Crystal, Symmetry, Case, Method, Remark, Result
anatase TiO2, I41/amd, "Cu on Ti's site, charge -1, spin 1, about D2d symmetry, nucleus: Ti with 6 O at 1.87 to 1.98 Å, 3.74 Å from the atom with the most spin, mean of 4 alike", HSE06 hybrid DFT, not checked against measurements, ⁴⁷Ti QCC -9.29 MHz; electric field gradient asymmetry parameter 0.46
monoclinic HfO2, P21/c, "Ti on Hf's site next to interstitial H, charge 0, spin 1/2, about C1 symmetry, nucleus: Ti with 7 O at 2.08 to 2.20 Å and 1 H at 2.20 Å, part of the defect and with the most spin", PBEsol on HSE06 geometries, not checked against measurements, ⁴⁷Ti QCC 43.0 MHz
β-Si₃N₄, P6₃/m, "Si-site Ti complexed with a N vacancy (Ti_Si–V_N), charge 0, spin 1/2, on the N site with 3 Si at a mean 1.73 Å, about Cs symmetry, nucleus: Ti with 4 N at 1.91 to 2.75 Å, part of the defect and with the most spin", PBEsol on HSE06 geometries, not checked against measurements, ⁴⁷Ti QCC 17.6 MHz